{"formula": "hydroxylated monoclinic HfO2(001), with 7.6 bridging OH per nm²", "case": "surface Hf atom (bonded to 6 O, and to Cl of the adsorbate; 1.1 Å below the adsorbate-free surface's top heavy atom) beside the adsorbed product of the step O-H* + AlCl3 → O-AlCl2* + HCl, coverage 0.95 per nm²", "xc": "r2SCAN on r2SCAN+rVV10 geometries", "remark": "the product may have lower forms", "ground-state QTAIM charge of Hf [e]": 2.63, "Bader atomic charge q(Hf) in the core-hole final state, hole charge counted [e]": 2.76}